Formula, Symmetry, System, Functional, Maximum host-atom displacement [Å]
Bi3InTe6, Cmc21, "neutral H interstitial, 40-atom cell", DFT-r2SCAN, 0.745
Ti3Fe, Cmcm, "neutral vacancy on the Ti sublattice (V(Ti)) (14-fold site), cell size N_atoms = 24", DFT-r2SCAN, 0.171